{"compound": "normal spinel MgAl2O4", "system": "substitutional Ru on the Al site (Ru(Al))", "method": "r²SCAN with HSE06 band edges", "remark": "less sure for a partly filled d or f shell; the host's gap may be too narrow", "transition level above valence band (+2/+1) [eV]": 1.58, "transition level below conduction band (+2/+1) [eV]": 5.60, "transition level above valence band (+1/0) [eV]": 3.01, "transition level below conduction band (+1/0) [eV]": 4.17, "transition level above valence band (0/-1) [eV]": 4.53, "transition level below conduction band (0/-1) [eV]": 2.66}
{"compound": "tungsten interstitial embedded in the layer of an unsupported 2H-MoS2 monolayer", "method": "r²SCAN+rVV10", "remark": "the same atoms are lower as another defect; such values missed their lab check", "transition level above valence band (+1/0) [eV]": 0.19, "transition level below conduction band (+1/0) [eV]": 1.58, "transition level relative to the vacuum level (+1/0) [eV]": -5.97, "transition level above valence band (0/-1) [eV]": 2.07, "transition level below conduction band (0/-1) [eV]": -0.30, "transition level relative to the vacuum level (0/-1) [eV]": -4.09}
{"compound": "Ga3AlP4", "space_group": "P-43m", "system": "interstitial Ni, an ordered alloy", "method": "r²SCAN with HSE06 band edges", "remark": "a lower state may be missing; less sure for a partly filled d or f shell", "transition level above valence band (+1/0) [eV]": 0.58, "transition level below conduction band (+1/0) [eV]": 1.71}
{"compound": "an adatom of Br on free-standing monolayer 2H-MoTe2", "method": "r²SCAN+rVV10", "remark": "such values missed their lab check", "transition level above valence band (+1/0) [eV]": 0.11, "transition level below conduction band (+1/0) [eV]": 1.07, "transition level relative to the vacuum level (+1/0) [eV]": -4.97, "transition level above valence band (0/-1) [eV]": 0.50, "transition level below conduction band (0/-1) [eV]": 0.67, "transition level relative to the vacuum level (0/-1) [eV]": -4.57}
{"compound": "hexagonal GaN", "system": "vacancy–Be complex (Vac(N)–Be(Ga)), in its lowest form at each charge", "method": "HSE06 hybrid DFT", "remark": "its two charges lie on unlike sites or axes; not checked against measurements", "transition level above valence band (+2/0) [eV]": 1.02, "pressure coefficient of the transition level's height above the valence band (+2/0) [meV/GPa]": -36, "pressure coefficient of the transition level's depth below the conduction band (+2/0) [meV/GPa]": 74}
{"compound": "stibnite Sb2S3", "space_group": "Pnma", "system": "Ta on Sb's site, on the 4c site with 5 S neighbours at a mean 2.70 Å", "method": "HSE06 hybrid DFT", "remark": "a lower state may be missing; spin-orbit coupling matters here, and is left out; less sure for a partly filled d or f shell", "transition level above valence band (+2/+1) [eV]": 1.33, "transition level below conduction band (+2/+1) [eV]": 0.50, "transition level above valence band (+1/-1) [eV]": 1.49, "transition level below conduction band (+1/-1) [eV]": 0.34}
{"compound": "hafnon (HfSiO4)", "system": "Y–Y complex (Y(Hf)–Y(Hf)), in its lowest form at each charge", "method": "DD-r²SCAN", "remark": "the pair may not be bound; not checked against measurements", "transition level above valence band (-1/-2) [eV]": 1.56, "pressure coefficient of the transition level's height above the valence band (-1/-2) [meV/GPa]": 0, "pressure coefficient of the transition level's depth below the conduction band (-1/-2) [meV/GPa]": 24}
{"compound": "diamond cubic Si", "space_group": "Fd-3m, #227", "system": "C–N complex (C(i)–N(Si)), net spin 1 μB at charge 0 and 0 μB at charge -1", "method": "DD-r²SCAN", "transition level above valence band (0/-1) [eV]": 0.98, "transition level below conduction band (0/-1) [eV]": 0.17}
{"compound": "cubic ordered In0.25Al0.75P", "space_group": "P-43m, #215", "system": "substitutional Ba on the Al site (Ba(Al)), an ordered alloy", "method": "r²SCAN with HSE06 band edges + a polaron self-interaction correction", "remark": "the host's gap may be too narrow; this method missed its lab check", "transition level above valence band (0/-1) [eV]": 1.08, "transition level below conduction band (0/-1) [eV]": 1.32}
{"compound": "substrate-free 1L-WSi2N4 with one adsorbed N atom", "method": "dielectric-dependent range-separated hybrid r²SCAN", "remark": "such values missed their lab check", "transition level above valence band (+1/0) [eV]": 0.16, "transition level below conduction band (+1/0) [eV]": 3.10, "transition level relative to the vacuum level (+1/0) [eV]": -5.63, "transition level above valence band (0/-1) [eV]": 1.22, "transition level below conduction band (0/-1) [eV]": 2.04, "transition level relative to the vacuum level (0/-1) [eV]": -4.57}
{"compound": "tetragonal ordered AlSb0.5As0.5", "space_group": "P-4m2, #115", "system": "substitutional O on the As site (O(As)), an ordered alloy", "method": "r²SCAN+rVV10 with HSE06 band edges", "remark": "spin-orbit coupling matters here, and is left out; this method missed its lab check", "transition level above valence band (+1/-1) [eV]": 0.74, "transition level below conduction band (+1/-1) [eV]": 0.59}
{"compound": "Si on B's site beside an adatom of H in free-standing monolayer h-BN", "method": "r²SCAN+rVV10+SOC", "remark": "such values missed their lab check", "transition level above valence band (+1/0) [eV]": -1.68, "transition level relative to the vacuum level (+1/0) [eV]": -7.72}
{"compound": "4H-SiC", "space_group": "P63mc", "system": "F on C's site next to a vacancy of C, on the hexagonal site of C and the quasi-cubic site of C, net spin 1 μB at charge +2 and 0 μB at charge +1, in a metastable form at charge +2", "method": "r2SCAN meta-GGA", "remark": "it has rearranged away from the named sites; this method missed its lab check", "transition level above valence band (+2/+1) [eV]": 0.40, "transition level below conduction band (+2/+1) [eV]": 2.20}
{"compound": "sphalerite (ZnS)", "system": "interstitial Co atom (Co(i))", "method": "DD-RSH-CAM", "remark": "a lower state may be missing; less sure for a partly filled d or f shell; this method missed its lab check", "transition level above valence band (+2/+1) [eV]": 2.11, "transition level below conduction band (+2/+1) [eV]": 1.99}
{"compound": "luzonite-type Ga0.75Al0.25As", "system": "interstitial Li atom (Li(i)), an ordered alloy", "method": "HSE06 + a hydrogenic model with r²SCAN's band mass", "remark": "a lower state may be missing; this method missed its lab check", "transition level above valence band (+1/0) [eV]": 1.67, "transition level below conduction band (+1/0) [eV]": 0.00}
{"compound": "monoclinic Ga2O3", "system": "Fe–Be complex (Fe(Ga)–Be(Ga)), in its lowest form at each charge", "method": "HSE06 hybrid DFT", "remark": "not checked against measurements", "transition level above valence band (0/-1) [eV]": 1.30, "pressure coefficient of the transition level's height above the valence band (0/-1) [meV/GPa]": 4, "pressure coefficient of the transition level's depth below the conduction band (0/-1) [meV/GPa]": 42}